Calculated properties

## otherwise H-terminated Si(001)-(2×1), reaction Ga(CH3)2* + H* → GaCH3* + CH4(g) (elimination from an adsorbed fragment; the group's CH3 leaves with the other site's H, and its Ga atom bonds to that site) at neighbouring atoms of two dimers in one row (Si-Ga(CH3)2 and Si-H), 2.36 nm² cell
r2SCAN+rVV10 results
new Ga-Si bond length in the product: 2.46 Å

## bare Ir(111) surface, band of the skeletal bend at B bonded to two F and Ir (mixed with the Ir-F stretch of F bonded to Ir; the lower in wavenumber of 2 such; one mode per cell) at the reacting site before the step F* + BF2* → BF3 (earlier: BF3 dissociates at its bond to F), 1.0 nm² cell
r2SCAN+rVV10 results
remark: such values missed their lab check in r2SCAN+rVV10
ν̃_harm: 438 cm^-1